First-principles data

| crystal | symmetry | system | method | remark | specific surface energy [J m-2] |
|---|---|---|---|---|---|
| ZnGaAsS | No. 160 | (01-18) facet | DFT-r2SCAN | - | 0.61 |
| Ba<sub>6</sub>CeO<sub>8</sub> | No. 225 | (210) facet | DFT-r2SCAN | - | 0.67 |
| inverse spinel Zn2SnO4 | Imma | (110) surface | DFT-r2SCAN | may be polar | 1.56 |
| Ta<sub>2</sub>Fe<sub>3</sub>Ga | No. 194 | (10-11) facet | DFT-r2SCAN | - | 2.76 |
| LaBiO3 | R3c | (11-26) surface | DFT-r2SCAN | - | 0.71 |
| AcGe<sub>2</sub> | No. 141 | (105) facet | DFT-r2SCAN | - | 0.63 |
| orthorhombic praseodymium gallate | - | (121) facet | DFT-r2SCAN | - | 1.29 |
| Sm<sub>3</sub>TiSb<sub>5</sub> | No. 193 | (21-30) facet | DFT-r2SCAN | - | 0.65 |